First-principles data

We ran PBEsol + dilute-defect thermodynamics with r2SCAN vibrations on a Nb vacancy (VNb) in NbAl3 in I4/mmm (tetragonal D0_22-ordered, space group I4/mmm (No. 139)) (remark: the same calculation in r2SCAN missed its lab check on diffusion in compounds) and found that its log10 ceq (per lattice site) at 400 °C, stoichiometric composition is -12.4, its log10 of the equilibrium defect concentration per lattice site at 400 °C with 0.2 at.% excess Al is -2.6 and its log10 of the equilibrium defect concentration per lattice site at 400 °C with 0.2 at.% excess Nb is -19.8.

When vacancy-mediated Ru diffusion in Ta2C in P-3m1 (Ta-site species + V_Ta pair, chemical-potential range cut off by elemental precipitation or spontaneous vacancies, stability against other compounds not imposed) is calculated with r2SCAN (remark: this method missed its lab check; a structure wasn't relaxed in its final electronic state; diffusion in real samples may be far faster), the Ea for diffusion, equilibrium cv, Ta-rich is 8.16 eV and the Ea for diffusion, equilibrium cv, C-rich is 7.06 eV.

We ran optB86b-vdW on r2SCAN geometries on vacancy-mediated Cu diffusion in TaN in P-6m2 (on the N sublattice, in a pair with one N vacancy) (remark: the same calculation in r2SCAN missed its lab check; may not be converged with the cell's size) and found that its diffusion activation energy at constant vacancy concentration is 2.20 eV.

When CsCl-type OsSi is calculated with PBEsol (remark: not checked against measurements), the ρ₀λ figure of merit in the constant-mean-free-path approximation is 15.6 ×10⁻¹⁶ Ω m².

When a Zn atom (bonded to 4 O at 1.90 to 2.09 Å) in amorphous InGaZnO_x (In/Ga/Zn molar ratio 4/2/3) (sample 5, generated by quenching, no defect introduced) is calculated with HSE06 on r2SCAN geometries (remark: such values missed their lab check; a learned potential made the glass), the C_Q (e²qQ/h) of ⁶⁷Zn is -34.0 MHz.

When antisite N on the O sublattice (NO) in sinoite (Si2N2O) (charge +1, spin 1, about Cs symmetry, nucleus: Si with 4 N at 1.69 to 1.77 Å, 1.77 Å from the atom with the most spin, mean of 2 alike) is calculated with HSE06 (remark: HSE06, which gave the structure, may spread the hole too far), the Voronoi spin population of the atom is -0.016 electrons, the PAW-sphere s spin population of the atom is -0.006 electrons, the p contribution to the site's PAW-sphere spin magnetisation is -0.018 electrons and the d-projected spin magnetization within the atom's PAW sphere is 0.001 electrons.

We ran PBEsol + Boltzmann transport with a constant mean free path on Al2BaSi2 in I4/mmm (relaxed using the r2SCAN functional) (remark: the same calculation in r2SCAN missed its lab check; a component's sign depends on the scattering that is assumed) and found that its 295 K ordinary Hall coeff. (low field, B along a, − for electrons, + for holes) is 7.98 ×10⁻¹⁰ m³/C, its low-field ordinary RH (295 K, H ∥ c) is 8.61 ×10⁻¹⁰ m³/C and its direction-averaged ordinary low-field Hall coefficient RH at 295 K (negative for electrons) is 8.19 ×10⁻¹⁰ m³/C.

When an N atom (in a molecule with no bond to the surface; bonded to 2 C and Sn; accepting an H bond from O; one of 3 alike) of intact adsorbed Sn(NMe2)4 on α-cristobalite SiO2(101) with 4.9 single silanols per nm² (coverage 0.61 per nm²) is calculated with r2SCAN on r2SCAN+rVV10 geometries, the N Bader charge (ground state) is -1.25 e, the Q_Bader of N (final state, incl. core-hole charge) is -1.19 e, the screening electrons gained by the adsorbate with the core hole (Bader count, which overstates charge transfer) is 0.10 and the highest minus lowest initial-state N 1s core-level shift (CLS) among like atoms is 0.13 eV.

When the dissociation of adsorbed RuO2 into adsorbed RuO and O on C-precovered Ru(0001) (3.9 C atoms per nm²) (in-plane cell area 1.02 nm²) is calculated with rev-vdW-DF2 (remark: the search may have missed a lower arrangement of the layer), the d(Ru–O) at the transition state for the bond being cleaved is 2.55 Å, the absolute value of the transition-state imaginary frequency, frozen slab is 220 cm^-1, the net adsorbate charge at the transition state from Bader analysis is -0.47 e and the zero-point energy contribution to the forward activation barrier is -0.02 eV.

We ran r2SCAN on r2SCAN+rVV10 geometries on the reaction Si-O + H2 → Si-H + H-O of one molecule with one Si-O bond in amorphous phosphosilicate with a 1:8 phosphorus-to-silicon atom ratio (represented by Si32P4O74) (for one 1.63 Å Si–O bond chosen for its low-energy transition state, attacked Si coordinated by 4 O, leaving O by 2 Si, Si–O–Si angle 127°) (remark: the same calculation in r2SCAN+rVV10 missed its lab check on reaction energies; the glass is a bond-switching model) and found that its ΔE_rxn (vs. free molecule + empty glass, negative = favourable) is 1.03 eV.

When Hf-substituted rutile TiO2 (1 Hf_Ti per 8-f.u. cell) (coherent (101) epitaxy on MoO2, film symmetry P1, in the basis of the undistorted rutile cell) is calculated with r2SCAN+rVV10 (remark: this method missed its lab check; for one orientation of the dopants; the cell is polar, so this may be a frozen ferroelectric's response; r2SCAN+rVV10 missed a lab check of how strain shifts anatase's soft mode; undoped rutile TiO2 comes out much too soft), the soft-mode wavenumber along a is 52 cm^-1, the soft-mode frequency ωs in the b direction is 52 cm^-1, the soft-mode frequency (E ∥ c) is 89 cm^-1, the relative contribution of the soft mode to the lattice dielectric constant along a is 0.17, the soft-mode share of the b-axis lattice permittivity is 0.24 and the fractional soft-mode contribution to ε_ion along c is 0.38.

When Al-site Ag (AgAl) in sapphire (Al2O3) (lowest-energy configuration for each charge state) is calculated with HSE06 (remark: not checked against measurements), the minimum principal component of the elastic dipole tensor, charge state -2, Fermi level at the valence band maximum (positive for expansion) is 9.0 eV, the second-largest principal value of the elastic dipole tensor Pij at q = -2 with the Fermi level at the valence band edge (positive sign for expansion) is 32.9 eV and the largest principal elastic dipole component, q = -2, Fermi level referenced to and set at the VBM (positive sign for lattice dilation) is 32.9 eV.